Relaxed structures from a DFT study of these cases:
- the reaction Cu* + Br* + HCl(g) → CuCl* + HBr(g) at a top Cu atom (originally bonded to 3 Br) on CuBr(110)
- the reaction CuCl* → Cu vacancy + CuCl(g) at a top Cu atom (originally bonded to 3 Br) on CuBr(110)
- the reaction Cu* + Br* → Cu vacancy + CuBr(g) at a top Cu atom (originally bonded to 3 Br) on CuBr(110)
- the reaction Cu* + Br* + HCl(g) → Cu vacancy + CuCl(g) + HBr(g) at a top Cu atom (originally bonded to 3 Br) on CuBr(110)
- the vacancy left by removing a top Cu atom (originally bonded to 3 Br) and 1 Br on CuBr(110)
- the etch reaction CuBr(s) + HCl(g) → CuCl(g) + HBr(g) of bulk CuBr (F-43m)
- a top Cu atom (originally bonded to 3 Br) carrying 1 Cl (the surface has 1 Br fewer) on CuBr(110)

They can include metastable forms and reference structures, such as a clean host or a free molecule. Learned potentials proposed many of the starting structures, and made any amorphous part.

A slab (Br39ClCu40), relaxed in r2SCAN+rVV10 with the first 32 atoms held:
80
Lattice="13.7545 0 0 -4.5849 12.9679 0 0 0 27.5" pbc="T T F"
Br 12.509 0.682 6.001
Br 8.112 4.188 6
Br 3.34 7.166 6
Br -1.058 10.672 6
Br 5.654 1.017 6.257
Br 0.927 4.056 6.256
Br 10.239 7.501 6.258
Br 5.511 10.54 6.257
Cu -0.863 2.715 7.127
Cu 6.324 3.15 7.13
Cu 3.722 9.199 7.128
Cu -2.846 9.634 7.13
Cu 1.683 6.084 7.401
Cu 8.579 6.111 7.401
Cu -0.591 12.595 7.401
Cu 6.267 12.568 7.402
Cu 2.363 3.638 8.086
Cu 11.112 6.285 8.086
Cu 6.948 10.123 8.087
Cu 1.942 12.769 8.086
Cu 13.3 0.206 8.176
Br 8.934 0.932 8.152
Br 2.099 0.992 8.151
Cu 8.824 3.6 8.175
Cu 4.132 6.69 8.175
Br -0.235 7.415 8.151
Br 6.684 7.476 8.151
Cu -0.346 10.084 8.175
Br 11.373 3.94 8.522
Br 4.661 4.174 8.522
Br 2.203 10.424 8.522
Br 9.246 10.658 8.523
Cu 10.307 0.04 9.88
Cu 1.137 6.519 9.878
Cu 7.988 6.485 9.878
Cu -1.178 12.962 9.871
Br 5.695 0.83 10.24
Br 1.111 4.083 10.238
Br 10.278 7.314 10.239
Br 5.698 10.57 10.238
Br 12.572 0.84 10.362
Br 7.977 4.082 10.364
Br 3.401 7.326 10.366
Br -1.189 10.56 10.366
Cu 5.688 3.233 10.709
Cu -1.158 3.278 10.706
Cu 10.275 9.713 10.711
Cu 3.436 9.766 10.711
Br 9.1 0.712 12.083
Br 2.388 0.919 12.078
Br -0.073 7.186 12.079
Br 6.95 7.413 12.078
Cu 6.574 0.34 12.423
Cu 1.867 3.441 12.422
Br 4.401 4.227 12.449
Br 11.236 4.165 12.445
Cu 11.15 6.816 12.421
Cu 6.471 9.929 12.422
Br 2.074 10.659 12.445
Cu 0.109 0.37 12.505
Cu 8.829 3.066 12.505
Cu 4.649 6.866 12.508
Cu -0.324 9.546 12.503
Br 8.997 10.707 12.458
Cu -0.611 2.805 13.194
Cu 6.3 2.857 13.199
Cu -2.859 9.331 13.198
Cu 4 9.326 13.199
Cu 1.453 5.952 13.471
Cu 8.603 6.374 13.471
Cu 6.108 12.482 13.453
Cu -0.551 12.83 13.472
Cl 12.403 0.82 14.138
Br 3.226 7.309 14.347
Br 7.947 4.246 14.354
Br -1.211 10.714 14.361
Br 5.816 0.931 14.583
Br 1.029 3.91 14.58
Br 10.405 7.407 14.584
Br 5.642 10.463 14.57

A slab (Br39ClCu40), relaxed in r2SCAN+rVV10 with the first 32 atoms held:
80
Lattice="13.7545 0 0 -4.5849 12.9679 0 0 0 27.5" pbc="T T F"
Br 12.509 0.682 6.001
Br 8.112 4.188 6
Br 3.34 7.166 6
Br -1.058 10.672 6
Br 5.654 1.017 6.257
Br 0.927 4.056 6.256
Br 10.239 7.501 6.258
Br 5.511 10.54 6.257
Cu -0.863 2.715 7.127
Cu 6.324 3.15 7.13
Cu 3.722 9.199 7.128
Cu -2.846 9.634 7.13
Cu 1.683 6.084 7.401
Cu 8.579 6.111 7.401
Cu -0.591 12.595 7.401
Cu 6.267 12.568 7.402
Cu 2.363 3.638 8.086
Cu 11.112 6.285 8.086
Cu 6.948 10.123 8.087
Cu 1.942 12.769 8.086
Cu 13.3 0.206 8.176
Br 8.934 0.932 8.152
Br 2.099 0.992 8.151
Cu 8.824 3.6 8.175
Cu 4.132 6.69 8.175
Br -0.235 7.415 8.151
Br 6.684 7.476 8.151
Cu -0.346 10.084 8.175
Br 11.373 3.94 8.522
Br 4.661 4.174 8.522
Br 2.203 10.424 8.522
Br 9.246 10.658 8.523
Cu 3.41 0.002 9.878
Cu 10.31 0.038 9.873
Cu 1.127 6.525 9.886
Cu 7.983 6.466 9.877
Br 5.703 0.834 10.24
Br 1.112 4.086 10.233
Br 10.27 7.318 10.235
Br 5.688 10.576 10.234
Br 12.561 0.841 10.365
Br 7.986 4.062 10.369
Br 3.395 7.325 10.364
Br -1.195 10.565 10.365
Cu 5.685 3.24 10.704
Cu -1.146 3.286 10.714
Cu 10.268 9.718 10.719
Cu 3.426 9.759 10.711
Cl 9.109 0.676 11.998
Br 2.366 0.925 12.082
Br -0.094 7.191 12.081
Br 6.951 7.411 12.079
Cu 6.724 0.422 12.39
Cu 1.83 3.446 12.427
Br 11.207 4.148 12.427
Br 4.382 4.236 12.439
Cu 11.118 6.791 12.42
Cu 6.435 9.917 12.419
Br 2.077 10.688 12.435
Cu 0.074 0.401 12.522
Cu 8.753 2.847 12.493
Cu 4.651 6.882 12.509
Cu -0.329 9.553 12.496
Br 8.981 10.713 12.456
Cu -0.613 2.855 13.193
Cu 6.251 2.851 13.177
Cu -2.884 9.325 13.187
Cu 3.969 9.316 13.188
Cu 8.62 6.353 13.444
Cu 5.918 12.49 13.365
Cu 1.419 5.959 13.474
Cu -0.619 12.825 13.501
Br 12.313 0.822 14.284
Br 7.979 4.193 14.274
Br 3.215 7.299 14.341
Br -1.226 10.691 14.367
Br 5.811 0.896 14.528
Br 1.04 3.924 14.601
Br 10.389 7.406 14.587
Br 5.598 10.481 14.556
